PBE run on M'-type yttrium orthotantalate finished: average distance between Y and its 8 nearest neighbours = 2.395 Å